Computed values

hexagonal FePd$_{3}$ (P6$_{3}$/mmc, no. 194) by r2SCAN -> N(E) within ~0.4 eV of E$_{F}$ 0.650 states/eV per atom, spin polarization near the Fermi level -39.95 %, largest local magnetic moment (spin contribution) 3.568 μ_B [experiment: FePd3 (Pm-3m): ordered moment 2.86 μB (for Fe, ordered alloy, neutron diffraction)]
(10-10)-oriented C14 Nb$_{2}$Ni$_{3}$Si surface, d$_{slab}$ = 4.2 Å by PBEsol -> surface energy 2.70 J/m²